Simulation summary

BaGeIrSn(100) surface (P4/nmm), 8.4 Å film | HSE06 (remark: doubtful: it includes the strain energy of another functional's geometry) | surface energy 0.63 J/m2